Task: estimate the DFT (r2SCAN) result for tetragonal TiHg [P4/mmm].
Answer: bulk modulus 113 GPa

Q: What does DFT (r2SCAN) give for rhombohedral Fe2MoO6 [R3m]?
A: The gain of a non-collinear order over the lowest collinear one is 10.7 meV per magnetic atom, the gain of a non-collinear order with the crystal held is 20.9 meV per magnetic atom, the gain of a non-coplanar order over the lowest flat or collinear one is 0.0 meV per magnetic atom, the gain of the lowest order found, collinear or not, over the try's own is 12.2 meV per magnetic atom, the angle between the nearest spins that lie on no one line is 120 ° and the net moment per magnetic atom with spins free to turn is 0.00 μB.

Q: What does hybrid DFT (HSE06) give for SrSnN2 [R-3m]?
A: The calculated least direct gap is 2.16 eV.

Task: estimate the r2SCAN+rVV10 result for In2TeS5 [Cm].
Answer: formation energy -0.45 eV per atom

Q: What does DFT (r2SCAN) give for tetragonal Ba3B2 [I4/mmm]?
A: The volume is 40.8 Å³ per atom.

Task: estimate the DFT (r2SCAN) result for rhombohedral CaNbSe3 [R-3].
Answer: strongest hopping in the frontier d bands 0.210 eV, spread of the frontier d orbitals' levels 0.08 eV, width W of the frontier d bands 1.21 eV and dimensions in which the strong hoppings join the ions 2

Task: estimate the r2SCAN+U result for Ni4Fe2O11 [R3m].
Answer: volume 10.8 Å³ per atom

Task: estimate the r2SCAN+rVV10 result for orthorhombic Bi2Cu2O5 [Iba2].
Answer: magnetic moment 0.00 μB per atom

Q: What does DFT (r2SCAN) give for tetragonal LaMnCo8Si4 [I4/mcm]?
A: The shear modulus is 73 GPa and the Young's modulus is 195 GPa.

Q: What does DFT (r2SCAN) give for triclinic BaAu2NbS4 [P1]?
A: The magnetic moment is 0.00 μB per atom.

Q: What does DFT (r2SCAN) give for CoRu34O2 [P-3m1]?
A: The formation energy is -0.10 eV per atom.

Task: estimate the DFT (r2SCAN) result for orthorhombic K2RuTaO6 [Cmmm].
Answer: largest atomic moment 1.28 μB, magnetisation 0.00 T and lead of parallel spins over the best other order -291 meV per magnetic atom

Q: What does DFT (r2SCAN) give for rhombohedral Th2V3Tc [R-3m]?
A: The volume is 19.4 Å³ per atom.

Task: estimate the DFT (r2SCAN) result for monoclinic Sr2Gd2O5 [C2/m].
Answer: magnetic moment 0.00 μB per atom

Q: What does r2SCAN+U give for monoclinic IrVO3 [Pm]?
A: The density is 9.07 g/cm³, the energy above competing phases is 75 meV/atom and the states at Fermi level is 0.28 per eV per atom.

Q: What does DFT (r2SCAN) give for Zr3BN5 [Pmmm]?
A: The formation energy is -1.49 eV per atom.

Task: estimate the DFT (r2SCAN) result for triclinic Au3GaO4 [P-1].
Answer: volume 13.5 Å³ per atom

Task: estimate the r2SCAN+U result for triclinic Ni2InAlO5 [P-1].
Answer: density 5.89 g/cm³ and energy above competing phases 44 meV/atom

Q: What does r2SCAN+rVV10 give for rhombohedral CsZr3F13 [R-3m]?
A: The shear modulus is 24 GPa and the Young's modulus is 62 GPa.

Task: estimate the DFT (r2SCAN) result for triclinic Ce3EuErN5 [P-1].
Answer: energy above competing phases 16 meV/atom

Task: estimate the DFT (r2SCAN) result for the (210) surface plane of orthorhombic TaPtCu [Pnma].
Answer: work function 4.91 eV

Task: estimate the r2SCAN+rVV10 result for triclinic TiV2S7 [P-1].
Answer: density 3.37 g/cm³, energy above competing phases 23 meV/atom, cohesive energy 4.71 eV/atom and states at Fermi level 0.12 per eV per atom

Q: What does DFT (r2SCAN) give for Ta3CoB4 [P-6m2]?
A: The formation energy is -0.51 eV per atom.

Task: estimate the DFT (r2SCAN) result for cubic ordered W1.5Mo1.5Co2BeC [F-43m].
Answer: shear modulus 147 GPa and Young's modulus 374 GPa

Q: What does DFT (r2SCAN) give for orthorhombic GeRuO4 [P21212]?
A: The volume is 9.8 Å³ per atom.

Q: What does DFT (r2SCAN) give for trigonal aluminium monofluoride [P3]?
A: The volume is 13.0 Å³ per atom.

Q: What does DFT (r2SCAN) give for rhombohedral Ni2C [R-3m]?
A: The volume is 9.3 Å³ per atom.

In the lab, ThC (Fm-3m) shows a formation enthalpy of -29.6 kcal/mol (single crystal, 298 K).
Q: What does DFT (r2SCAN) give for rock-salt ThC [Fm-3m]?
A: The formation energy is -0.41 eV per atom.

Q: What does r2SCAN+rVV10 give for cubic ordered InAs0.75P0.25 [P-43m]?
A: The volume is 27.4 Å³ per atom.

In experiments on Al2Se3 (phase not stated), the cohesive energy is 3.93 eV per atom (heats of formation). In experiments on Al2Se3 (α), the density is 3.91 g/cm³.
Q: What does r2SCAN+rVV10 give for orthorhombic aluminium selenide [Cmc21] (no spin)?
A: The density is 4.21 g/cm³ and the cohesive energy is 4.10 eV/atom.

Q: What does DFT (r2SCAN) give for rhombohedral Sc2GaO4 [R3m]?
A: The formation energy is -3.12 eV per atom.

Task: estimate the DFT (r2SCAN) result for tetragonal Co3Pd5 [P4/nmm].
Answer: formation energy -0.01 eV per atom